triclinic C30H24CoN4O8 [#2] was studied in r2SCAN+rVV10, where its Pugh ratio (K/G) equals 2.26, its longitudinal elastic wave velocity (v_l) equals 4.37 km/s, its transverse wave speed c_T equals 2.30 km/s, its average acoustic velocity equals 2.57 km/s, its Debye temperature (Θ_D) equals 363 K and its κ_min equals 1.1 W m-1 K-1.
Within r²SCAN, tetragonal MgTaRhIr [#119] (remark: metallic, and in good metals electrons carry most of the heat) is found to have a Pugh ratio (K/G) of 2.22, a longitudinal elastic wave velocity (v_l) of 5.12 km/s, a transverse wave speed c_T of 2.72 km/s, an average acoustic velocity of 3.04 km/s, a Debye temperature (Θ_D) of 364 K and a κ_min of 0.95 W m-1 K-1.
Within r2SCAN+rVV10, triclinic C30H24CdN4O8 [#2] is found to have a Pugh ratio (K/G) of 2.53, a longitudinal elastic wave velocity (v_l) of 3.95 km/s, a transverse wave speed c_T of 2.01 km/s, an average acoustic velocity of 2.25 km/s, a Debye temperature (Θ_D) of 314 K and a κ_min of 0.97 W m-1 K-1.
Within r²SCAN, monoclinic La8Rh3Ir2 [#12] (remark: metallic, and in good metals electrons carry most of the heat) is found to have a Pugh ratio (K/G) of 2.23, a longitudinal elastic wave velocity (v_l) of 2.81 km/s, a transverse wave speed c_T of 1.49 km/s, an average acoustic velocity of 1.66 km/s, a Debye temperature (Θ_D) of 156 K and a κ_min of 0.32 W m-1 K-1.
Within r2SCAN+U, rhombohedral Ba2Co9O14 [#148] is found to have a Pugh ratio (K/G) of 2.84, a longitudinal elastic wave velocity (v_l) of 6.06 km/s, a transverse wave speed c_T of 2.97 km/s, an average acoustic velocity of 3.34 km/s, a Debye temperature (Θ_D) of 448 K and a κ_min of 1.4 W m-1 K-1.
Within r²SCAN, Sc2CoCu [P4/mmm] (remark: metallic, and in good metals electrons carry most of the heat) is found to have a Pugh ratio (K/G) of 1.87, a longitudinal elastic wave velocity (v_l) of 5.54 km/s, a transverse wave speed c_T of 3.10 km/s, an average acoustic velocity of 3.45 km/s, a Debye temperature (Θ_D) of 405 K and a κ_min of 1.0 W m-1 K-1.
monoclinic K4Ti3S14 [#15] was studied in r²SCAN, where its Pugh ratio (K/G) equals 1.99, its longitudinal elastic wave velocity (v_l) equals 3.74 km/s, its transverse wave speed c_T equals 2.05 km/s, its average acoustic velocity equals 2.29 km/s, its Debye temperature (Θ_D) equals 235 K and its κ_min equals 0.52 W m-1 K-1.
monoclinic CdSbS2Br [#12] was studied in r²SCAN, where its Pugh ratio (K/G) equals 1.71, its longitudinal elastic wave velocity (v_l) equals 3.42 km/s, its transverse wave speed c_T equals 1.96 km/s, its average acoustic velocity equals 2.18 km/s, its Debye temperature (Θ_D) equals 221 K and its κ_min equals 0.47 W m-1 K-1.
tetragonal Ti3NiZn2 [#99] was studied in r²SCAN (remark: metallic, and in good metals electrons carry most of the heat), where its Pugh ratio (K/G) equals 2.08, its longitudinal elastic wave velocity (v_l) equals 5.91 km/s, its transverse wave speed c_T equals 3.20 km/s, its average acoustic velocity equals 3.57 km/s, its Debye temperature (Θ_D) equals 435 K and its κ_min equals 1.1 W m-1 K-1.
Mg7In2Ga [P3m1] was studied in r²SCAN (remark: metallic, and in good metals electrons carry most of the heat), where its Pugh ratio (K/G) equals 2.45, its longitudinal elastic wave velocity (v_l) equals 4.45 km/s, its transverse wave speed c_T equals 2.28 km/s, its average acoustic velocity equals 2.56 km/s, its Debye temperature (Θ_D) equals 267 K and its κ_min equals 0.62 W m-1 K-1.
hexagonal BaAgAs [#187] was studied in r2SCAN+rVV10, where its Pugh ratio (K/G) equals 1.69, its longitudinal elastic wave velocity (v_l) equals 3.85 km/s, its transverse wave speed c_T equals 2.21 km/s, its average acoustic velocity equals 2.46 km/s, its Debye temperature (Θ_D) equals 243 K and its κ_min equals 0.51 W m-1 K-1.
tetragonal Ca2Ni4CuGe3 [#115] was studied in r²SCAN (remark: metallic, and in good metals electrons carry most of the heat), where its Pugh ratio (K/G) equals 3.17, its longitudinal elastic wave velocity (v_l) equals 4.98 km/s, its transverse wave speed c_T equals 2.35 km/s, its average acoustic velocity equals 2.64 km/s, its Debye temperature (Θ_D) equals 313 K and its κ_min equals 0.85 W m-1 K-1.
Within r²SCAN, tetragonal Ca2Pd3AuSi4 [#115] (remark: metallic, and in good metals electrons carry most of the heat) is found to have a Pugh ratio (K/G) of 2.50, a longitudinal elastic wave velocity (v_l) of 5.11 km/s, a transverse wave speed c_T of 2.61 km/s, an average acoustic velocity of 2.92 km/s, a Debye temperature (Θ_D) of 334 K and a κ_min of 0.85 W m-1 K-1.
rhombohedral Ba2NiRuGa6 [#166] was studied in r²SCAN (remark: metallic, and in good metals electrons carry most of the heat), where its Pugh ratio (K/G) equals 1.94, its longitudinal elastic wave velocity (v_l) equals 4.40 km/s, its transverse wave speed c_T equals 2.43 km/s, its average acoustic velocity equals 2.71 km/s, its Debye temperature (Θ_D) equals 291 K and its κ_min equals 0.67 W m-1 K-1.
orthorhombic LaRhGa2 [#65] was studied in r²SCAN (remark: metallic, and in good metals electrons carry most of the heat), where its Pugh ratio (K/G) equals 2.78, its longitudinal elastic wave velocity (v_l) equals 4.33 km/s, its transverse wave speed c_T equals 2.13 km/s, its average acoustic velocity equals 2.39 km/s, its Debye temperature (Θ_D) equals 259 K and its κ_min equals 0.63 W m-1 K-1.
Within r²SCAN, monoclinic Na3NpO4(OH)2·2H2O [#14] is found to have a Pugh ratio (K/G) of 2.15, a longitudinal elastic wave velocity (v_l) of 3.90 km/s, a transverse wave speed c_T of 2.09 km/s, an average acoustic velocity of 2.34 km/s, a Debye temperature (Θ_D) of 318 K and a κ_min of 0.94 W m-1 K-1.
Within r²SCAN, Cu5Au4Zn [C2/m] (remark: metallic, and in good metals electrons carry most of the heat) is found to have a Pugh ratio (K/G) of 4.25, a longitudinal elastic wave velocity (v_l) of 3.84 km/s, a transverse wave speed c_T of 1.63 km/s, an average acoustic velocity of 1.84 km/s, a Debye temperature (Θ_D) of 226 K and a κ_min of 0.67 W m-1 K-1.
cubic Rb2KFeF6 [#225] was studied in r2SCAN+U, where its Pugh ratio (K/G) equals 2.36, its longitudinal elastic wave velocity (v_l) equals 4.26 km/s, its transverse wave speed c_T equals 2.22 km/s, its average acoustic velocity equals 2.48 km/s, its Debye temperature (Θ_D) equals 284 K and its κ_min equals 0.72 W m-1 K-1.
Within r²SCAN, tetragonal Y2ZrIr4Ge3 [#115] (remark: metallic, and in good metals electrons carry most of the heat) is found to have a Pugh ratio (K/G) of 3.32, a longitudinal elastic wave velocity (v_l) of 4.56 km/s, a transverse wave speed c_T of 2.11 km/s, an average acoustic velocity of 2.38 km/s, a Debye temperature (Θ_D) of 268 K and a κ_min of 0.70 W m-1 K-1.
rhombohedral Sc4RhGa2Al [#166] was studied in r²SCAN (remark: metallic, and in good metals electrons carry most of the heat), where its Pugh ratio (K/G) equals 2.38, its longitudinal elastic wave velocity (v_l) equals 5.42 km/s, its transverse wave speed c_T equals 2.81 km/s, its average acoustic velocity equals 3.15 km/s, its Debye temperature (Θ_D) equals 355 K and its κ_min equals 0.88 W m-1 K-1.
triclinic C6H7CdI2NO [#2] was studied in r2SCAN+rVV10, where its Pugh ratio (K/G) equals 2.19, its longitudinal elastic wave velocity (v_l) equals 2.44 km/s, its transverse wave speed c_T equals 1.30 km/s, its average acoustic velocity equals 1.45 km/s, its Debye temperature (Θ_D) equals 176 K and its κ_min equals 0.47 W m-1 K-1.
Within r2SCAN+rVV10, hexagonal Ba2RhAuAs2 [#187] (remark: metallic, and in good metals electrons carry most of the heat) is found to have a Pugh ratio (K/G) of 2.25, a longitudinal elastic wave velocity (v_l) of 3.78 km/s, a transverse wave speed c_T of 2.00 km/s, an average acoustic velocity of 2.23 km/s, a Debye temperature (Θ_D) of 224 K and a κ_min of 0.49 W m-1 K-1.
monoclinic YSnF7 [#14] was studied in r²SCAN, where its Pugh ratio (K/G) equals 1.46, its longitudinal elastic wave velocity (v_l) equals 4.85 km/s, its transverse wave speed c_T equals 2.90 km/s, its average acoustic velocity equals 3.21 km/s, its Debye temperature (Θ_D) equals 392 K and its κ_min equals 1.0 W m-1 K-1.
Mg4RhIrSn2 [P-6m2] was studied in r²SCAN (remark: metallic, and in good metals electrons carry most of the heat), where its Pugh ratio (K/G) equals 2.08, its longitudinal elastic wave velocity (v_l) equals 4.82 km/s, its transverse wave speed c_T equals 2.61 km/s, its average acoustic velocity equals 2.91 km/s, its Debye temperature (Θ_D) equals 323 K and its κ_min equals 0.78 W m-1 K-1.